Computed values

Calculations on a V_Cl^× center in IrMgRbCl6 in P312 (supercell size: 27 atoms) with TASK yield a net spin moment of the cell of 0.997 μB and a largest spin moment on one atom of 0.763 μB.
With r²SCAN+rVV10, we obtain for the (010) InWO4 surface in Cmmm (t_film = 14.1 Å) a work function of 4.44 eV.